| Formula | Symmetry | System | Theory | Remark | Result |
|---|---|---|---|---|---|
| HfO4Zr | Pc | substitutional Sc impurity at the Hf site adjacent to a vacancy on the O sublattice, O site, CN = 2 Hf + 2 Zr, ⟨d⟩ = 2.19 Å, M = 1 μB (q = -2) and 0 μB (q = -3), metastable geometry for q = -3 | DD-r²SCAN | the pair isn't bound at some charges; the host itself traps this carrier about as well | transition level above valence band (-2/-3) 5.99 eV; transition level below conduction band (-2/-3) 0.35 eV |
| AlSb | F-43m | Re on Al's site | r²SCAN+rVV10 with HSE06 band edges | spin-orbit coupling matters here, and is left out; less sure for a partly filled d or f shell | transition level above valence band (+1/0) 0.39 eV; transition level below conduction band (+1/0) 1.36 eV; transition level above valence band (0/-1) 1.48 eV; transition level below conduction band (0/-1) 0.28 eV |
| orthorhombic Bi2O9SrTa2 | Cmc2_1 | substitutional C impurity at the Sr site | HSE06 | the host's gap is unsure | transition level above valence band (+2/0) 3.48 eV; transition level below conduction band (+2/0) 0.27 eV |
| alpha-Al2O3 | R-3c | C on O's site next to Mg on Al's site, in its lowest form at each charge | HSE06 | not checked against measurements | transition level above valence band (0/-1) 3.38 eV; pressure coefficient of the transition level's height above the valence band (0/-1) 4 meV/GPa; pressure coefficient of the transition level's depth below the conduction band (0/-1) 47 meV/GPa |
| baddeleyite-type HfO2 | - | substitutional C impurity at the O site adjacent to a substitutional La impurity at the Hf site, at the O site with 4 Hf neighbors (average distance 2.20 Å), spin moment 0 μB in the -1 charge state and 1 μB in the -2 charge state, with the -2 charge state in a metastable structure | r2SCAN | this method missed its lab check | transition level above valence band (-1/-2) 3.00 eV; transition level below conduction band (-1/-2) 1.58 eV |
| Si | - | Al on a lattice site adjacent to Sn on a lattice site, N↑ − N↓ equivalent to 1 μB at q = 0 and 0 μB at q = -1 | HSE06 | the pair isn't bound at some charges | transition level above valence band (0/-1) 0.20 eV; transition level below conduction band (0/-1) 0.94 eV |
| Al8As7Sb | F-43m | substitutional Mn impurity at the Al site, ordered alloy, 16e site, first shell of 3 As and 1 Sb atoms, mean neighbour distance 2.49 Å | HSE06 | less sure for a partly filled d or f shell; this method missed its lab check | transition level above valence band (0/-1) 0.61 eV; transition level below conduction band (0/-1) 1.05 eV |
| interstitial Re inside the layer in free-standing monolayer 2H-WSe2 | - | - | r²SCAN+rVV10 | the same atoms are lower as another defect; its charges may be different centres; such values missed their lab check | transition level above valence band (0/-1) 1.18 eV; transition level below conduction band (0/-1) 0.52 eV; transition level relative to the vacuum level (0/-1) -4.17 eV |
| Ge | - | In on a lattice site adjacent to S on a lattice site, most favourable atomic arrangement for each defect charge | HSE06 | one charge would lose its carrier to a band | transition level above valence band (0/-1) 0.74 eV; pressure coefficient of the transition level's height above the valence band (0/-1) -10 meV/GPa; pressure coefficient of the transition level's depth below the conduction band (0/-1) 61 meV/GPa |
| zinc-blende GaAs | F-43m | Se on As's site next to a vacancy of As, net spin 0 μB at charge +2 and 1 μB at charge +1 | r2SCAN | one charge is never the lowest (negative U); the pair isn't bound at some charges; this method missed its lab check | transition level above valence band (+2/+1) 0.32 eV; transition level below conduction band (+2/+1) 0.64 eV |
| Sn interstitial in a-SiBCN with 8% H | - | average of the lowest-energy sites of the cells | r²SCAN+rVV10 on r²SCAN geometries | not checked against measurements; the glass is a bond-switching model; the guest binds to a flaw of the glass in some cells; a charge between them is left out, as it didn't stay on the guest | transition level above valence band (+2/0) 0.46 eV |
| BN | F-43m | substitutional Si impurity at the B site adjacent to a vacancy on the B sublattice, most favourable atomic arrangement for each defect charge | DD-r²SCAN | not checked against measurements | transition level above valence band (0/-1) 2.52 eV; pressure coefficient of the transition level's height above the valence band (0/-1) 2 meV/GPa; pressure coefficient of the transition level's depth below the conduction band (0/-1) 1 meV/GPa |